DFT results

B3LYP predicts that BiSb3SeTe5 in R3m, rhombohedral has a theoretical Eg of 0.80 eV.
LDA gives LiRuF6 in P312, trigonal (biaxially strained by +2.4% in the (0001) plane, cell otherwise fixed) a theoretical Eg of 0.82 eV.
rVV10 gives BaPbBr4 in P-1, triclinic a theoretical Eg of 2.63 eV.
MN15-L gives Ca4SeTe3 in Cmmm, orthorhombic (uniaxial [010] strain of -3%) a theoretical Eg of 1.79 eV.